DFT results

- Rh<sub>4</sub>SiAs<sub>3</sub> in Pm: DFT (r2SCAN) rigidity modulus 77 GPa, elastic modulus (E) 203 GPa
- OsAsTe in P2<sub>1</sub>/c: DFT (r2SCAN) rigidity modulus 99 GPa, elastic modulus (E) 242 GPa
- Ba<sub>3</sub>Ni<sub>7</sub>C<sub>2</sub> in R-3m: DFT (r2SCAN) rigidity modulus 32 GPa, elastic modulus (E) 85 GPa
- Ce<sub>4</sub>Mn<sub>4</sub>O<sub>11</sub> in Pm: r2SCAN+U rigidity modulus 57 GPa, elastic modulus (E) 149 GPa
- AlS in R3m: r2SCAN+rVV10 rigidity modulus 22 GPa, elastic modulus (E) 54 GPa
- ordered CdSnSb<sub>1.5</sub>P<sub>0.5</sub> in C2: r2SCAN+rVV10 rigidity modulus 22 GPa, elastic modulus (E) 58 GPa
- Y2ZrN3 in C2/m: DFT (r2SCAN) rigidity modulus 147 GPa, elastic modulus (E) 354 GPa
- SnIrO4 in Cmmm: DFT (r2SCAN) rigidity modulus 91 GPa, elastic modulus (E) 241 GPa
- HfFeAl in Amm2: DFT (r2SCAN) rigidity modulus 87 GPa, elastic modulus (E) 215 GPa
- YGa3N4 in Cm: DFT (r2SCAN) rigidity modulus 57 GPa, elastic modulus (E) 153 GPa
- V<sub>3</sub>B<sub>2</sub> in P4/mbm: DFT (r2SCAN) rigidity modulus 215 GPa, elastic modulus (E) 509 GPa
- Dy<sub>2</sub>CuGe<sub>4</sub>O<sub>12</sub> in P-1: DFT (r2SCAN) rigidity modulus 44 GPa, elastic modulus (E) 116 GPa